First-principles data

[r2SCAN+rVV10] perovskite SrZrO3 with 1 Sr vacancy and 1 O vacancy in 8 formula units, lowest arrangement found, stress-free, space group Pm (remark: not checked against measurements): CN_eff(Zr) = 5.7, Δr_max(Zr) from the ideal site = 0.19 angstrom, Δr_max(O) from the ideal site = 0.67 angstrom